{"compound": "CaPdIn", "space_group": "Pnma", "method": "r2SCAN", "second-highest principal plasma energy divided by the highest": 0.77, "solar absorptance of a flat surface [%]": 36, "T_vis (daylight, 10 nm thick film) [%]": 34, "plasmonic figure of merit −ε′/ε″ at 633 nm": 0.58, "spectral reflectance at 633 nm [%]": 60, "difference in %R between polarizations (λ = 633 nm) [points]": 18}
{"compound": "BaBS3", "space_group": "P1", "system": "(112) surface", "method": "r2SCAN", "surface energy per unit area [J/m^2]": 0.25}
{"compound": "BaSrCoN2", "space_group": "No. 12", "system": "temperature: 300", "method": "HSE06", "HSE06-BTE ratio of four-phonon to total scattering for heat-conducting modes at room temperature [%]": 6.8, "Λ at κ_cum/κL = 0.5 (HSE06 phonon BTE, 300 K) [nm]": 28.2}
{"compound": "KTiTaO5", "space_group": "No. 62", "method": "HSE06, on the structure from r2SCANh, of the electrons alone, at long wavelengths", "refractive index n (HSE06)": 1.921, "HSE06 birefringence": 0.225}
{"compound": "Ti2VC3", "space_group": "No. 71", "method": "r2SCAN", "r2SCAN square-wire resistivity ρ (w = 8 nm, T = 300 K, any SOC correction included) [μΩ cm]": 32.8, "electron transport relaxation time τtr at room temperature (Drude model, r2SCAN, incl. any SOC correction) [fs]": 8.0, "r2SCAN Ziman electron-phonon resistivity at 77 K, SOC-corrected where applicable [μΩ cm]": 1.91, "ωp (r2SCAN + SOC correction, if any) [eV]": 4.71, "d ln ρe-ph/dT at room temperature (r2SCAN, SOC-corrected where applicable) [% per K]": 0.467, "resistivity anisotropy ρ_max/ρ_min (r2SCAN, with any spin-orbit correction)": 1.37}
{"compound": "Zr5AlPb3", "space_group": "No. 193", "method": "r2SCAN", "net magnetic moment μ [μB per atom]": 0.00}
{"compound": "Cs2TiI6", "space_group": "Fm-3m", "system": "temperature: 600, doping: 21", "method": "r2SCAN with spin-orbit coupling", "inertial (conductivity) effective mass at 10²¹ electrons/cm³ and 600 K [m_e]": 4.63, "doping-optimized n-type power factor at 600 K for a 10 fs scattering time [μW/(cm K²)]": 16.8, "maximum n-type power factor along the best axis at 600 K (τ = 10 fs) [μW/(cm K²)]": 16.8, "hole transport effective mass at 600 K and a carrier density of 10²¹ cm⁻³ [m_e]": 1.43, "power factor S²σ at optimal hole doping at 600 K for a relaxation time of 10 fs [μW/(cm K²)]": 44.5, "(S²σ)_max for hole doping along the highest-PF axis (CRTA, τ = 10 fs, T = 600 K) [μW/(cm K²)]": 44.5}
{"compound": "PdCu5Al2", "space_group": "P4/mmm", "method": "r2SCAN", "average volume per atom [Å³ per atom]": 12.5}
{"compound": "Al2GeTe", "space_group": "No. 122", "system": "temperature: 300, mass of: Te, mass: 72.6", "method": "Boltzmann equation in r2SCAN, with Te's mass set to 72.6", "directionally averaged κL at room temperature from the r2SCAN phonon BTE with one element's mass altered [W m⁻¹ K⁻¹]": 24.02, "largest principal value of the r2SCAN BTE lattice thermal conductivity tensor at room temperature with the mass of one element artificially altered [W m⁻¹ K⁻¹]": 24.65, "lattice thermal conductivity along the least conductive direction at room temperature (BTE, r2SCAN, one element's atomic mass modified) [W m⁻¹ K⁻¹]": 22.75, "ratio of maximum to minimum directional lattice thermal conductivity at room temperature from the Boltzmann transport equation with r2SCAN and an altered atomic mass for one element": 1.08, "isotopically pure average lattice thermal conductivity at room temperature (r2SCAN, BTE, one element's mass changed) [W m⁻¹ K⁻¹]": 25.32, "mean relative phonon linewidth at room temperature (BTE, r2SCAN, one element's mass changed) [%]": 0.60}
{"compound": "PtInGe", "space_group": "No. 216", "method": "r2SCAN", "net magnetic moment μ [μB per atom]": 0.00}
{"compound": "HoRhO3", "space_group": "No. 62", "method": "r2SCAN", "ΔEf [eV atom⁻¹]": -2.48}
{"compound": "CaGa2S4", "space_group": "No. 14", "experiment": "CaGa2S4 (orthorhombic, Fddd): band gap = 4.2 eV", "method": "HSE06", "calculated smallest direct band-gap energy Eg,dir [eV]": 4.03, "ρ [g/cc]": 3.17, "decomposition energy (negative if stable) [meV per atom]": 27}